First-principles data

elementary step CH<sub>3</sub>CH(CH<sub>3</sub>)OH* → CH<sub>3</sub>CH(CH<sub>2</sub>)OH* + H* over Ru(0001) in the presence of 1.3 adsorbed PhEt molecules per nm², 1.59 nm² cell, PhEt: ethylbenzene by harmonic transition-state theory on r²SCAN+rVV10//rev-vdW-DF2 (remark: the same calculation in rev-vdW-DF2 missed its lab check on clean surfaces' barriers; may be too fast, as any rise to the separated fragments isn't counted) -> 200 °C forward rate constant, log10(k/s⁻¹) 6.5, 300 °C forward rate constant, log10(k/s⁻¹) 7.5, 400 °C forward rate constant, log10(k/s⁻¹) 8.2
reaction Ir(cod)(Cp)* + O* → Ir(cod)* + cyclo[CH(O)CHCHCHCH]* on Ir(100), cod: 1,5-cyclooctadiene by harmonic transition-state theory on r²SCAN+rVV10//rev-vdW-DF2 (remark: the same calculation in rev-vdW-DF2 missed its lab check on barriers; the path may rise further; the barrier may be too low, as DFT didn't follow the whole path; only an estimate, as no saddle converged) -> base-10 logarithm of the per-site forward rate constant in s⁻¹ at 200 °C and unit coverages 11.0, base-10 logarithm of the per-site forward rate constant in s⁻¹ at 300 °C and unit coverages 11.2, base-10 logarithm of the per-site forward rate constant in s⁻¹ at 400 °C and unit coverages 11.3, log10 of the site-normalized backward rate constant in s⁻¹ at unit coverages, 300 °C -17.2